DFT results

At the HSE06 on r2SCAN geometries level, an O atom (bonded to 1 In, 1 Ga and 1 Zn; to 2 In and 1 Ga without the defect; 4.00 Å from the defect) at an O vacancy holding one H (charge -1; as H on metal; the missing O was bonded to 2 In, 1 Ga and 1 Zn; nearest metals Zn at 1.8 Å, In at 1.8 Å, Zn at 2.5 Å, In at 2.7 Å and In at 3.5 Å) in a-InGaZnO (In:Ga:Zn = 4:1:1) (remark: such values missed their lab check; a learned potential made the glass; it may ionize in a larger cell; metals trap two of the electrons, and in HSE06 such forms are almost never as stable as charge +1) shows a quadrupole coupling C_Q of ¹⁷O of 5.12 MHz.